| compound | symmetry | system | theory | strain energy per atom [meV per atom] | average of the two in-plane principal stresses (tension taken as positive) [GPa] |
|---|---|---|---|---|---|
| delafossite LaCuO2 | R-3m | +3% equibiaxial strain in (11-20), other strain components zero | PET-MAD-S 1.6+D3(BJ) (machine-learned potential) | 23.88 | 6.684 |